Simulation summary

crystal	system	functional	remark	result
Ru(0001)-(2×2) with 0.25 ML of O in hcp sites	surface Ru atom (bonded to 9 Ru, and to O of the adsorbate; 1.2 Å below the adsorbate-free surface's top heavy atom) beside intact adsorbed BuPO3H2, adsorption density 0.57 nm⁻²	RPBE ΔSCF on r²SCAN+rVV10 geometries	its lab check passed, but had no case like this	Ru 3d5/2 BE (vs. EF, one-point calibration to experiment) 279.82 eV; Ru 3d5/2 core-level shift with respect to the substrate line -0.17 eV
(101)-oriented α-cristobalite SiO2 with a single-silanol surface concentration of 4.9 × 10¹⁴ cm⁻²	Ru atom (in CHO2Ru; bonded to 2 O, and to 2 O of the surface) of the adsorbed product of the step O-Ru(C5H5)* + HCOOH → O-Ru(O2CH)* + CpH (earlier: RuCp2 binds at O-H and loses Cp as CpH), adsorption density 0.61 nm⁻²	r²SCAN ΔSCF on r²SCAN+rVV10 geometries	its lab check passed, but had no case like this; its calibration, in a metal, may not carry over; the product may have lower forms; about the mean of a spin-split line; less sure for a transition metal in a compound	Ru 3d5/2 binding energy (referenced to the vacuum level of the adsorbate-free surface, calibrated to one measured line) 287.73 eV
bare Ta(110)	Ru atom (in C5H5Ru; bonded to 5 C, and to 4 Ta of the surface) of the adsorbed product of the step RuCp2 → Ru(C5H5)* + C5H5*, coverage 0.81 per nm²	r²SCAN ΔSCF on r²SCAN+rVV10 geometries	its lab check passed, but had no case like this; its calibration, in a metal, may not carry over; the product may have lower forms; less sure for a transition metal in a compound	Ru 3d5/2 BE (vs. EF, one-point calibration to experiment) 279.52 eV
clean (110) surface of RuAl	surface Ru atom (bonded to 6 Al and 4 Ru, and to Mg of the adsorbate; level with the adsorbate-free surface's top heavy atom; one of 2 alike) beside intact adsorbed MgCp2, adsorption density 1.00 nm⁻²	r²SCAN ΔSCF on r²SCAN+rVV10 geometries	its lab check passed, but had no case like this; partly dissociated, with a bond stretched by over 18%; its calibration, in a metal, may not carry over; at best metastable, as a reacted form is lower	Ru 3d5/2 BE (vs. EF, one-point calibration to experiment) 278.55 eV
hydroxylated α-Al2O3(0001), with 15.3 bridging OH per nm²	Ru atom (in a molecule with no bond to the surface; bonded to 10 C) of intact adsorbed Ru(EtCp)2, coverage 0.73 per nm²	HSE06 ΔSCF on r²SCAN+rVV10 geometries	its lab check passed, but had no case like this; its calibration, in a metal, may not carry over; less sure for a transition metal in a compound	Ru 3d5/2 binding energy (referenced to the vacuum level of the adsorbate-free surface, calibrated to one measured line) 284.70 eV